DFT results

Within SevenNet-0+D3(BJ) (machine-learned potential), Cd2ZnHgTe4 in Cm is found to have a volume per atom of 33 Å3/atom.

CuZnSe2 in No. 160 was studied in DFT-PBE, where its volume per atom equals 22 Å3/atom.